CaCdO2 [I41/amd]; r²SCAN; cell volume per atom: 13 Å^3/atom
ZrTiSe2S4 [Pm]; r2SCAN+rVV10; cell volume per atom: 21 Å^3/atom